Computed values

[r²SCAN shifted to the HSE06 gap] Cs2SnF6 (cesium hexafluorostannate) (#164): refractive index at 589 nm (across c) = 1.50, refractive index at 589 nm (along c) = 1.49
[r²SCAN+rVV10 shifted to the HSE06 gap] BaZnSe2 (Pnma): refractive index at 589 nm (along a) = 2.46, refractive index at 589 nm (along b) = 2.50, refractive index at 589 nm (along c) = 2.44
[r²SCAN shifted to the HSE06 gap] ZnLuPO (#166): refractive index at 589 nm (across c) = 3.00, refractive index at 589 nm (along c) = 3.05
[r²SCAN+U+rVV10 shifted to the HSE06 gap] Rb2V3Cl8 (rubidium vanadium chloride) (#12): refractive index at 589 nm (perpendicular to the bc plane) = 1.71, refractive index at 589 nm (along c) = 1.72, refractive index at 589 nm (along b) = 1.72
[r²SCAN shifted to the HSE06 gap] VMgTeO6 (#163): refractive index at 589 nm (across c) = 2.32, refractive index at 589 nm (along c) = 1.93
[r²SCAN shifted to the HSE06 gap] Ba3In2MoO9 (barium indium molybdenum oxide) (#164): refractive index at 589 nm (across c) = 2.23, refractive index at 589 nm (along c) = 2.24
[r²SCAN+rVV10 shifted to the HSE06 gap] C24H22CuN4O10S2 (#2): refractive index at 589 nm (at 44° from b) = 1.54, refractive index at 589 nm (at 44° from c) = 1.89, refractive index at 589 nm (at 51° from a) = 2.01
[r²SCAN+U shifted to the HSE06 gap] RbTl2UI6 (rubidium thallium uranium iodide) (#146): refractive index at 589 nm (across c) = 2.06, refractive index at 589 nm (along c) = 2.04
[r²SCAN shifted to the HSE06 gap] Pb2VO2(SeO3)2Cl (P21): refractive index at 589 nm (at 25° from a) = 2.13, refractive index at 589 nm (along b) = 2.28, refractive index at 589 nm (at 47° from c) = 2.29
[r²SCAN+U shifted to the HSE06 gap] Rb3KFe2O8 (rubidium potassium iron oxide) (#164): refractive index at 589 nm (across c) = 1.91, refractive index at 589 nm (along c) = 1.98
[r²SCAN+U shifted to the HSE06 gap] Na2Ni(SeO4)2·2H2O (#2): refractive index at 589 nm (at 25° from a) = 1.69, refractive index at 589 nm (at 37° from c) = 1.70, refractive index at 589 nm (at 45° from b) = 1.71
[r²SCAN shifted to the HSE06 gap] AgPdO(PO4) (P-1): refractive index at 589 nm (at 39° from a) = 2.12, refractive index at 589 nm (at 53° from a) = 2.89, refractive index at 589 nm (at 36° from c) = 3.76